Simulation summary

LAK on r²SCAN geometries gives a Ga atom (neighbours O at 1.86, 1.93, 1.96 and 2.04 Å; nearest metal Zn at 2.90 Å; 1.7 Å from the defect) at an O vacancy (charge +1; the missing O was bonded to 3 In and 1 Ga; nearest metals Ga at 1.7 Å, In at 2.2 Å, In at 2.5 Å, In at 2.9 Å and In at 3.4 Å) in amorphous In-Ga-Zn oxide (In:Ga:Zn = 3:1:1) (remark: a learned potential made the glass; this form is never the stable one in HSE06) a spin-up minus spin-down s-electron count in the atomic PAW sphere of 0.040 electrons, a p-projected spin density integrated over the atomic PAW sphere of 0.053 electrons and a d contribution to the atomic spin moment inside the PAW sphere of 0.010 electrons.

r2SCAN meta-GGA predicts that an In atom (neighbours O at 2.06, 2.07, 2.12, 2.17, 2.34 and 2.55 Å; nearest metal Ga at 2.89 Å; 3.3 Å from the defect) at interstitial H (charge 0; as H on metal; nearest metals Zn at 1.8 Å, Zn at 2.3 Å, In at 3.2 Å, Ga at 3.2 Å and In at 3.3 Å) in amorphous InGaZnO4 (remark: a learned potential made the glass; the structure isn't a minimum in HSE06; this form is never the stable one in HSE06) has a spin-up minus spin-down s-electron count in the atomic PAW sphere of -0.001 electrons, a p-projected spin density integrated over the atomic PAW sphere of -0.001 electrons and a d contribution to the atomic spin moment inside the PAW sphere of 0.000 electrons.

r2SCAN meta-GGA gives an O atom (neighbours Ga at 1.83 Å (which has 3 O), Zn at 2.17 Å (4 O), In at 2.21 Å (5 O), In at 2.22 Å (6 O); 3.08 Å from the defect) at an O vacancy (charge +1; the missing O was bonded to 1 In, 1 Ga and 2 Zn; nearest metals Ga at 1.7 Å, Zn at 2.1 Å, Zn at 2.2 Å, In at 2.4 Å and Zn at 3.5 Å) in amorphous In-Ga-Zn-O (In:Ga:Zn = 4:2:3) (remark: a learned potential made the glass; this form is never the stable one in HSE06) a spin-up minus spin-down s-electron count in the atomic PAW sphere of 0.003 electrons and a p-projected spin density integrated over the atomic PAW sphere of 0.056 electrons.

r2SCAN meta-GGA predicts that a Zn atom (neighbours O at 1.95, 2.00, 2.01 and 2.02 Å; nearest metal Ga at 2.84 Å; 4.79 Å from the defect) at an O vacancy (charge +1; the missing O was bonded to 1 Ga and 2 Zn; nearest metals Ga at 1.7 Å, Zn at 1.9 Å, Zn at 2.3 Å, Zn at 3.3 Å and Zn at 3.6 Å) in a-GaZnO (Ga:Zn = 1:5) (remark: a learned potential made the glass; the structure isn't a minimum in HSE06; this form is never the stable one in HSE06) has a spin-up minus spin-down s-electron count in the atomic PAW sphere of 0.002 electrons, a p-projected spin density integrated over the atomic PAW sphere of 0.002 electrons and a d contribution to the atomic spin moment inside the PAW sphere of 0.002 electrons.

HSE06 on r²SCAN geometries gives a Zn atom (neighbours O at 1.90, 1.93 and 1.96 Å; nearest metal Zn at 2.97 Å; 1.92 Å from the defect) with the most spin in its sphere at an O vacancy (charge +1; the missing O was bonded to 4 Zn; nearest metals Zn at 1.8 Å, Zn at 1.8 Å, Zn at 1.9 Å, Zn at 2.1 Å and Ga at 3.4 Å) in amorphous In-Ga-Zn oxide (In:Ga:Zn = 5:1:6) (remark: a learned potential made the glass; it may ionize in a larger cell; this form is never the stable one in HSE06) a spin-up minus spin-down s-electron count in the atomic PAW sphere of 0.036 electrons, a p-projected spin density integrated over the atomic PAW sphere of 0.041 electrons and a d contribution to the atomic spin moment inside the PAW sphere of 0.011 electrons.

LAK on r²SCAN geometries predicts that an H atom (neighbours Zn at 1.68 Å (which has 4 O), Zn at 2.00 Å (5 O), Zn at 2.24 Å (4 O); nearest O at 2.14 and 2.21 Å) with the most spin in its sphere at interstitial H (charge 0; as H on metal; nearest metals Zn at 1.7 Å, Zn at 2.0 Å, Zn at 2.2 Å, Zn at 2.7 Å and Zn at 2.8 Å) in a-InZnO (In:Zn = 1:3) (remark: a learned potential made the glass; the structure isn't a minimum in HSE06; this form is never the stable one in HSE06) has a spin-up minus spin-down s-electron count in the atomic PAW sphere of 0.208 electrons.

HSE06 on r²SCAN geometries predicts that a Ga atom (neighbours O at 1.82, 1.87, 1.90 and 1.90 Å; nearest metal Ga at 2.99 Å; 5.39 Å from the defect) at an O vacancy holding one H (charge 0; as H on metal; the missing O was bonded to 1 In and 3 Ga; nearest metals Ga at 2.1 Å, In at 2.1 Å, Ga at 2.3 Å, Ga at 2.4 Å and Ga at 3.3 Å) in amorphous In-Ga oxide (In:Ga = 1:2) (remark: a learned potential made the glass; this form is never the stable one in HSE06) has a spin-up minus spin-down s-electron count in the atomic PAW sphere of 0.004 electrons, a p-projected spin density integrated over the atomic PAW sphere of 0.005 electrons and a d contribution to the atomic spin moment inside the PAW sphere of 0.001 electrons.

HSE06 on r²SCAN geometries gives an In atom (neighbours O at 2.09, 2.13, 2.14, 2.20 and 2.27 Å; nearest metal Zn at 3.22 Å; 3.78 Å from the defect) at an O vacancy (charge +1; the missing O was bonded to 3 In and 1 Ga; nearest metals In at 2.4 Å, In at 2.4 Å, In at 2.6 Å, Ga at 2.9 Å and Zn at 3.1 Å) in amorphous In-Ga-Zn-O (In:Ga:Zn = 1:2:1) (remark: a learned potential made the glass; it may ionize in a larger cell; this form is never the stable one in HSE06) a spin-up minus spin-down s-electron count in the atomic PAW sphere of 0.004 electrons, a p-projected spin density integrated over the atomic PAW sphere of 0.000 electrons and a d contribution to the atomic spin moment inside the PAW sphere of 0.000 electrons.